Crystal  Symmetry  System  Theory  Remark  Result
bare, unpassivated (100) MgO  -  N atom (bonded to 2 C and Zr, and to Mg of the surface; N-C 1.46 Å, N-Zr 2.09 Å, N-surface Mg 2.45 Å) of intact adsorbed Zr(NMe2)4, at a coverage of 0.71/nm²  PBEsol ΔSCF on r2SCAN+rVV10 geometries  not checked against measurements  N 1s core-electron binding energy shift (ΔCEBE) from N attached to 2 C and one Zr in gaseous Zr(N(CH3)2)4 -0.16 eV
gaseous NiOI  -  name: iodooxonickel  binary-encounter-Bethe (BEB) theory on G0W0 levels//ωB97X-D3(BJ)  not checked against measurements  electron collisional ionisation rate coefficient in a Maxwellian plasma with kT_e = 2 eV 4e-16 m³/s; electron collisional ionisation rate coefficient in a Maxwellian plasma with kT_e = 3 eV 3e-15 m³/s; electron collisional ionisation rate coefficient in a Maxwellian plasma with kT_e = 5 eV 1.7e-14 m³/s; electron collisional ionisation rate coefficient in a Maxwellian plasma with kT_e = 10 eV 7.9e-14 m³/s
non-crystalline In–Ga–Zn oxide with [In]:[Ga]:[Zn] = 2:1:3  -  O atom (bonded to 4 Zn; 2.80 Å from the defect) at an O vacancy (charge 0; the missing O was bonded to 1 In and 2 Zn; nearest metals Zn at 1.2 Å, In at 1.8 Å, Zn at 2.5 Å, Zn at 3.3 Å and Zn at 3.3 Å)  LAK on r2SCAN geometries  such values missed their lab check; a learned potential made the glass  ¹⁷O quadrupole coupling C_Q (eQV_zz/h) 1.41 MHz
a Si dangling bond (backed by two C and one N) with P in place of the Si near the interface of nitrided SiO2 on 4H-SiC(11-20)  -  0.7 Å into the 4H-SiC from interface 2  HSE06  one site in one model  integrated spin density in charge state +1 1 μ_B; shortest bond length of the P atom, to N, charge state +1 1.684 Å; IAO partial charge on P (charge state +1) 1.10 e; Hirshfeld spin population of the most spin-polarized atom, P, charge state +1 0.52 μ_B
antimonselite (diantimony triselenide)  -  Zr_Sb, substituting at Wyckoff site 4c with 5 Se around it at a mean 2.84 Å, best-case growth environment for doping, Zr at -3.76 eV and Sb at 0 eV versus their elemental reservoirs  r2SCAN+rVV10 with HSE06 band edges  not checked against measurements  defect formation energy of the +1 charge state for EF at the valence band edge -0.05 eV; defect formation energy of the -1 charge state for EF at the valence band edge 2.17 eV; E_form (EF at midgap) 0.66 eV
gas-phase dissociation MoO2(NH2)(iPr-amd) → MoO2(NH2) + iPr-amd  -  iPr-amd: N,N'-diisopropylacetamidinato  r2SCAN-D4//ωB97X-D3(BJ)  not checked against measurements  bond strength (BDE, 0 K) 3.73 eV
hydroxylated alpha-phase Al2O3 (0001) with 15.3 × 10¹⁴ bridging OH groups per cm²  -  surface O atom (bonded to 2 Al, and to Al of the adsorbate; accepting an H bond from O; 0.1 Å above the adsorbate-free surface's top heavy atom) beside the adsorbed product of the step O-H* + AlH3(NEtMe2) → O-AlH2(NEtMe2)* + H2, at a coverage of 0.73/nm²  r2SCAN+rVV10  the product may have lower forms  distance from O to its nearest bonded Al neighbour 1.80 Å; longest O–Al bond length 1.93 Å; oxygen–aluminum bond distance to the adsorbate 1.79 Å; H···acceptor distance of the hydrogen bond accepted from O 2.25 Å
alpha-quartz silicon(IV) oxide  P3221, No. 154  Al_Si–Cu_i complex, energetically preferred configuration in each charge state  r2SCAN  not checked against measurements  lowest eigenvalue of the elastic dipole tensor in charge state 0 (positive for lattice expansion) 2.8 eV; intermediate principal elastic dipole component, charge 0 (sign convention: positive = expansive) 3.6 eV; largest principal value of the elastic dipole tensor in charge state 0 (positive for lattice expansion) 6.8 eV
wurtzite gallium mononitride  P63mc, No. 186  Mn_Ga–O_N complex, charge +1, spin 2, about Cs symmetry, nucleus: Mn with 3 N at 1.93 to 1.94 Å and 1 O at 2.15 Å, part of the defect and with the most spin  HSE06  not checked against measurements  nuclear quadrupole coupling constant of ⁵⁵Mn 68.5 MHz; asymmetry parameter of the electric-field-gradient (EFG) tensor 0.50
lutetium-doped R3m InGaZnO4 with a dopant concentration of 1.4×10²¹ cm⁻³ (11.1% of the zinc sites)  -  gallium and zinc occupying different crystal layers, neutral dopant superlattice, r2SCAN cell parameters of the undoped host, SOC excluded  TASK on r2SCAN geometries  the same calculation in HSE06 missed its lab check  theoretical band-gap change ΔEg for jellium electron doping of the pure host to the same carrier concentration -0.034 eV; blue shift of the absorption edge of the undoped host at the same electron concentration in jellium 1.243 eV; optical effective mass m*_opt of the dopant-free host with as many extra electrons and a uniform neutralizing background 0.473 mₑ; unscreened plasma energy ħω_p of the undoped host at the same electron density in jellium 1.99 eV
an extra Fe atom in hydrogenated amorphous silicon nitride (SiN:H) with 20% H  -  charge +3, mean over cells' lowest sites  r2SCAN  the glass is a bond-switching model; the guest binds to a flaw of the glass in some cells  q_Bader(Fe) 1.54 e; total magnetisation 5 μ_B
N on O's site near the interface of amorphous HfO2 on amorphous In3GaZn2O8  -  2.6 Å into the amorphous In3GaZn2O8 from interface 1, at a site bonded to 3 In + 1 Zn  HISS  one site in one model; a metastable level in HSE06; the glass itself may hold the carrier; includes a wider rearrangement of the stack; not converged with the cell's size; its depth differs with its charge; the same calculation in HSE06 missed its lab check  Fermi level above the amorphous In3GaZn2O8 VBM at which charge states +4 and +3 have equal formation energy 2.65 eV; Fermi level above the amorphous In3GaZn2O8 VBM at which charge states +3 and +2 have equal formation energy 2.64 eV
single boron atom on the (0001) face of osmium  -  -  r2SCAN+rVV10  this method missed its lab check on barriers  adatom migration barrier for hopping in the most favorable direction 0.631 eV
bare rutile SnO2(110)  -  ordered monolayer of the phosphonic acid C6H7O3P (R-PO(OH)2 → RPO3H* + H*, R = phenyl, H* on a surface anion)  r2SCAN+rVV10 on rev-vdW-DF2 geometries  not checked against measurements; sensitive to the slab's thickness; a small difference, which magnifies errors; at one density or more, a proton has passed between the heads, so the equation gives their average form; at one density or more, protons moved, so the layer isn't quite the equation's product  differential reaction energy per molecule from 2.33 to 3.11 molecules/nm² (negative = favorable) -2.4 eV
ZrSi2  Cmcm  Nb migration by the vacancy mechanism, on Zr's site, paired with a vacancy of Zr, axes c < a < b  optB86b-vdW on r2SCAN geometries  not checked against measurements; activation energies built on it missed their lab check  Em in the (010) plane 5.33 eV; upper limit on the migration energy for diffusion in all three dimensions 5.75 eV; maximum saddle-point energy of the dopant-moving jumps, with the lowest dopant–vacancy pair as zero 5.37 eV
diamond cubic elemental silicon  Fd-3m, No. 227  gold at a substitutional site neighboring vanadium in an interstitial position, charge +2, spin 1, about C2v symmetry, nucleus: Si with 4 Si at 2.34 to 2.35 Å, 4.8 Å from the atom with the most spin, mean of 2 alike  HSE06  the isotropic part lacks core polarization  smallest-magnitude principal value of the ²⁹Si hyperfine tensor -10.5 MHz; intermediate-magnitude principal value of the ²⁹Si hyperfine tensor -10.5 MHz; largest-magnitude principal component of A(²⁹Si) -14.6 MHz